Simulation summary

- AuLaSi [No. 194]: PET-OMAD-S (machine-learned potential) elastic stiffness c44 41.54 GPa, isotropic Poisson ratio (VRH) 0.282
- Co8Ta [No. 139]: EAM (force field) elastic stiffness c44 102.5 GPa, isotropic Poisson ratio (VRH) 0.339, polycrystalline longitudinal sound velocity 5.200 km s⁻¹, shear sound speed (polycrystalline) 2.566 km s⁻¹, θD from the mean sound velocity 377.1 K
- GaInPdBa [No. 160]: SevenNet-l3i5 (machine-learned potential) elastic stiffness c44 14.68 GPa, isotropic Poisson ratio (VRH) 0.341, polycrystalline longitudinal sound velocity 3.288 km s⁻¹, shear sound speed (polycrystalline) 1.616 km s⁻¹, θD from the mean sound velocity 178.7 K
- Zn3AuMg4 [No. 166]: PET-MAD-S 1.6 (machine-learned potential) elastic stiffness c44 23.19 GPa, isotropic Poisson ratio (VRH) 0.307, polycrystalline longitudinal sound velocity 3.937 km s⁻¹, shear sound speed (polycrystalline) 2.077 km s⁻¹, θD from the mean sound velocity 267.4 K
- Y2Pd6Sb3 [P-62m]: MACE-MPA-0 (machine-learned potential) elastic stiffness c44 24.48 GPa, isotropic Poisson ratio (VRH) 0.393, polycrystalline longitudinal sound velocity 3.409 km s⁻¹, shear sound speed (polycrystalline) 1.431 km s⁻¹, θD from the mean sound velocity 175.3 K
- HgCd2Se2Te [No. 156]: PBEsol elastic stiffness c44 12.51 GPa, isotropic Poisson ratio (VRH) 0.364, polycrystalline longitudinal sound velocity 3.202 km s⁻¹, shear sound speed (polycrystalline) 1.481 km s⁻¹, θD from the mean sound velocity 159.4 K
- Pt4Sc5Mg [No. 123]: PET-MAD-S 1.6 (machine-learned potential) elastic stiffness c44 54.14 GPa, isotropic Poisson ratio (VRH) 0.334, polycrystalline longitudinal sound velocity 3.855 km s⁻¹, shear sound speed (polycrystalline) 1.923 km s⁻¹, θD from the mean sound velocity 242.3 K
- Al3Fe4Mn [No. 123]: PBEsol elastic stiffness c44 163.5 GPa, maximum spin magnetic moment on a single atom 1.785 μB, isotropic Poisson ratio (VRH) 0.250, polycrystalline longitudinal sound velocity 7.390 km s⁻¹, shear sound speed (polycrystalline) 4.265 km s⁻¹, θD from the mean sound velocity 630.0 K
- MoPt5Cu4 [P4/mmm]: PET-OMAD-S (machine-learned potential) elastic stiffness c44 102.5 GPa, isotropic Poisson ratio (VRH) 0.337, polycrystalline longitudinal sound velocity 4.401 km s⁻¹, shear sound speed (polycrystalline) 2.185 km s⁻¹, θD from the mean sound velocity 306.2 K
- In2Ga4As3Sb3 [P31m]: PET-OMat-S+D3(BJ) (machine-learned potential) elastic stiffness c44 21.56 GPa, isotropic Poisson ratio (VRH) 0.278, empirically predicted hardness HV 4.095 GPa, polycrystalline longitudinal sound velocity 4.010 km s⁻¹, shear sound speed (polycrystalline) 2.223 km s⁻¹, θD from the mean sound velocity 243.6 K
- MnMgRb2F6 [No. 123]: PBEsol (remark: not the ground state) elastic stiffness c44 36.79 GPa, maximum spin magnetic moment on a single atom 4.553 μB, isotropic Poisson ratio (VRH) 0.277, polycrystalline longitudinal sound velocity 5.346 km s⁻¹, shear sound speed (polycrystalline) 2.969 km s⁻¹, θD from the mean sound velocity 406.9 K
- Cu2RhBa [No. 160]: PET-OMat-S (machine-learned potential) elastic stiffness c44 7.78 GPa, isotropic Poisson ratio (VRH) 0.334
- Ru2MoTi3 [No. 123]: PET-OMat-S (machine-learned potential) elastic stiffness c44 58.96 GPa, isotropic Poisson ratio (VRH) 0.334, polycrystalline longitudinal sound velocity 5.997 km s⁻¹, shear sound speed (polycrystalline) 2.995 km s⁻¹, θD from the mean sound velocity 405.5 K
- SnPd2BaSb [No. 129]: PET-MAD-S 1.6 (machine-learned potential) elastic stiffness c44 4.22 GPa, isotropic Poisson ratio (VRH) 0.414
- InAu2Y [No. 194]: MACE-MPA-0 (machine-learned potential) elastic stiffness c44 37.45 GPa, isotropic Poisson ratio (VRH) 0.323, polycrystalline longitudinal sound velocity 3.554 km s⁻¹, shear sound speed (polycrystalline) 1.818 km s⁻¹, θD from the mean sound velocity 215.3 K
- AlSiO3 [No. 162]: HSE06 elastic stiffness c44 64.80 GPa, isotropic Poisson ratio (VRH) 0.257, polycrystalline longitudinal sound velocity 9.648 km s⁻¹, shear sound speed (polycrystalline) 5.519 km s⁻¹, θD from the mean sound velocity 827.7 K
- Zn2PtCa [No. 160]: PET-OMat-S (machine-learned potential) elastic stiffness c44 15.85 GPa, isotropic Poisson ratio (VRH) 0.342, polycrystalline longitudinal sound velocity 3.465 km s⁻¹, shear sound speed (polycrystalline) 1.698 km s⁻¹, θD from the mean sound velocity 205.5 K
- AgAu3In4O8 [R-3m]: SevenNet-l3i5+D3(BJ) (machine-learned potential) elastic stiffness c44 17.86 GPa, highest phonon frequency at q = 0 for the cell used in the calculation 592.3 1/cm, enthalpy of mixing ΔH_mix from the R-3m end members AgInO2 and AuInO2 -8.393 meV per atom, isotropic Poisson ratio (VRH) 0.385, polycrystalline longitudinal sound velocity 4.360 km s⁻¹, shear sound speed (polycrystalline) 1.887 km s⁻¹
- Cu2Pd7 [No. 162]: SevenNet-l3i5 (machine-learned potential) elastic stiffness c44 43.72 GPa, isotropic Poisson ratio (VRH) 0.363
- InCuAgMg [No. 216]: PBEsol elastic stiffness c44 58.54 GPa, isotropic Poisson ratio (VRH) 0.359
- Ca2BaPSb [No. 99]: PBEsol elastic stiffness c44 7.49 GPa, isotropic Poisson ratio (VRH) 0.324, polycrystalline longitudinal sound velocity 3.602 km s⁻¹, shear sound speed (polycrystalline) 1.839 km s⁻¹, θD from the mean sound velocity 184.5 K
- Fe3VTa2 [No. 194]: PET-OMat-S (machine-learned potential) elastic stiffness c44 58.45 GPa, isotropic Poisson ratio (VRH) 0.318, polycrystalline longitudinal sound velocity 4.900 km s⁻¹, shear sound speed (polycrystalline) 2.533 km s⁻¹, θD from the mean sound velocity 356.1 K
- Al3CoNb2 [No. 194]: SevenNet-l3i5 (machine-learned potential) elastic stiffness c44 74.57 GPa, isotropic Poisson ratio (VRH) 0.289, polycrystalline longitudinal sound velocity 6.571 km s⁻¹, shear sound speed (polycrystalline) 3.579 km s⁻¹, θD from the mean sound velocity 484.1 K
- AlPdRhZr [No. 119]: PET-OMat-S (machine-learned potential) elastic stiffness c44 57.18 GPa, isotropic Poisson ratio (VRH) 0.431